First-principles data

formula, space group, system, theory, remark, result
an isolated pair of neutral Ag and W atoms, -, "lowest electronic state found, relative to the separate atoms", scalar-relativistic PBE0, "not checked against measurements; lacks spin-orbit coupling, which matters here", V(r = 1.8 Å) 6.574 eV; V(r = 2 Å) 1.872 eV; V(r = 2.2 Å) -0.247 eV; V(r = 2.4 Å) -1.120 eV
"SiH4 adsorbed on fluorinated anatase TiO2(001), with 4.7 terminal F per nm²", -, "adsorbed without dissociation, 0.78/nm²", RPBE-D3//r2SCAN+rVV10, not checked against measurements; the real surface's reconstruction is left out, E_ads (negative for stable adsorption) -0.30 eV
WNi4, I4/m, r2SCAN structure, HSE06 + Boltzmann transport with a constant relaxation time, the same calculation in r2SCAN missed its lab check on Hall coefficients for a constant mean free path, "weak-field ordinary Hall coefficient at 295 K with the magnetic field along the a axis 2.44 ×10⁻¹⁰ m³/C; R_H (ordinary, B → 0, B ∥ c, T = 295 K, negative if electron-like) 1.13 ×10⁻¹⁰ m³/C; ordinary Hall coefficient R_0 in the weak-field limit at 295 K, averaged over directions (negative for electron-like carriers) 2.01 ×10⁻¹⁰ m³/C"
orthorhombic (Pca2_1) ZrO2(111) ferroelectric capacitor with N-terminated WN(0001) electrodes at zero bias, -, "t_FE = 6 cation layers, WN (NiAs type) strained to the FE, abrupt interfaces, single domain, P referenced to Fm-3m fluorite", r2SCAN+rVV10, this method missed its lab check; an electrode reconstructed; includes any change in the interface's bonding, "change in electron barrier height on polarisation reversal (pointing away from the electrode minus towards it) 0.92 eV; n-type SBH difference between polarization states (away from minus toward the electrode, scaled to large film thickness) 2.09 eV; screening length λ_eff 0.293 Å"
MeCN adsorbed on bare Cu(111), -, "adsorbed without dissociation, 1.14/nm²", vdW-DF2, the same calculation in r2SCAN+rVV10 missed its lab check, E_ads (negative for stable adsorption) -0.29 eV
Rh, Fm-3m, "free-standing 0.63 nm diameter [110] nanowire, 6 atoms per repeat", r²SCAN, "not checked against measurements; magnetic here, unlike the bulk, perhaps spuriously", energy ΔE above the bulk crystalline phase (T = 0 K) 1.418 eV per atom; (E − E_bulk)/A at 0 K (A the nominal surface area) 2.58 J m⁻²
amorphous Si3N4 with 4.3 NH2 and 4.3 NH per nm², -, "reaction N-H* + Ru(dmpd)2 → N-Ru(dmpd)* + Hdmpd (Ru(dmpd)2 = bis(2,4-dimethylpentadienyl)ruthenium) at a full inhibitor layer of acetic acid (bound by AcOH + NH2* → C2H3O2* + NH3; 4.3 per nm²), less one molecule per cell,, 1.16 nm² cell", optB88-vdW//r2SCAN+rVV10, not checked against measurements; a spectator ligand has slipped on or left its metal; its edge-sharing tetrahedra may be unusually reactive; one patch of a glass that a learned potential made; the slab has a lower form, "E_TS − E(separated reactants) 1.90 eV; E_a from the adsorbed state 2.99 eV; transition-state energy difference between the inhibited and uninhibited surfaces (inhibited − uninhibited, each at its best site) 1.85 eV; adsorbed-product state energy with respect to the isolated reactants 0.85 eV"
gas-phase dissociative electron attachment e⁻ + BaMe2 → BaMe + CH3⁻, -, -, r2SCAN-D4//ωB97X-D3(BJ), not checked against measurements, minimum energy thermochemically required for the reaction at 0 K 2.03 eV
intermediate in the aqueous cleavage of the Si-Cl bond of SiCl3-Cl by OH⁻, -, "3 further explicit waters, etchant at 1 mol/L, associative path; at this point: adduct", B3LYP-D4/C-PCM, -, Si–Cl distance to the leaving group 2.261 Å; d(Si–O) of the new bond 1.641 Å; angle of the new bond relative to the bond to the leaving group 89 deg
amorphous Al2O3 with 7.2×10¹⁴ OH/cm², -, "H2 adsorbed on a full inhibitor layer of acetylacetone (enol) (bound by Hacac + OH* → C5H7O2* + H2O; 3.6 per nm²), lateral cell area: 1.11 nm²", transition-state theory on optB88-vdW//r2SCAN+rVV10, r2SCAN+rVV10 missed its lab check on layers' densities and losses; one patch of a glass that a learned potential made; the slab has a lower form, log10 of the rate coefficient for molecular desorption in s⁻¹ at 150 °C 12.6; log10 of the rate coefficient for molecular desorption in s⁻¹ at 250 °C 12.8; log10 of the rate coefficient for molecular desorption in s⁻¹ at 350 °C 12.9; log10 of the rate coefficient for molecular desorption in s⁻¹ at 450 °C 13.0
"MnP-type RhSi with a smooth, uncontaminated (010) surface", -, surface unit cell of area 142 Å², r²SCAN, -, Δd_12/d_12 -11.3 %
Cl on Se's site in free-standing monolayer 1T-PtSe2, -, -, HSE, -, largest stable q (signed) 1 e; most negative stable charge state -1 e
Be + S system (two neutral atoms in free space), -, "lowest electronic state found, head-on collision, vs. center-of-mass energy", scalar-relativistic CCSD(T), not checked against measurements, closest-approach distance at 1 eV 1.338 Å; closest-approach distance at 3 eV 1.276 Å; closest-approach distance at 10 eV 1.137 Å; closest-approach distance at 30 eV 0.926 Å; closest-approach distance at 100 eV 0.633 Å; closest-approach distance at 300 eV 0.433 Å
fluorite-type cobalt disilicide, Fm-3m, Al_Si, GGA-PBEsol, not checked against measurements, "one third of the trace of the isotropic elastic dipole tensor, Tr(P)/3 (positive if the defect expands the lattice) 3.7 eV"
the reaction SiH2N(C(CH3)(NCH(CH3)2))(CH(CH3)2)* → SiHN(C(CH3)(NCH(CH3)2))(CH(CH3)2)* + H* on Ni-terminated δ-Ni2Si(100) (axes b < a < c), -, -, rev-vdW-DF2, -, "TS Si···H distance (bond cleavage) 1.82 Å; transition-state imaginary-mode wavenumber with immobile slab atoms, sign dropped 185 cm⁻¹; total net Bader charge of the adsorbed species in the TS geometry 0.26 e; ZPE(TS) − ZPE(reactant state) -0.07 eV"
gas-phase electron-impact dissociative ionization MoSF2 + e⁻ → S⁺ + MoF2 + 2e⁻, -, -, B2GP-PLYP-D3(BJ)//ωB97X-D3(BJ), not checked against measurements; spin-contaminated, minimum energy thermochemically required for the reaction at 0 K 14.94 eV